Computed values

substitutional C on Si sites at the (131) twin boundary of C54-TiSi2, one impurity atom per 0.73 nm², a being the shortest cell edge and c the longest / RPBE (remark: not checked against measurements; the solute relaxes over 1 Å off that site) / solute segregation energy to the energetically preferred site from a substitutional site in bulk TiSi2 (negative if bound) -1.41 eV